First-principles data

crystal  space group  case  functional  E_surf [J/m^2]
Pt₂GeSi  Pmc2₁, #26  (010) surface plane, 18.1 Å film  PBEsol  1.96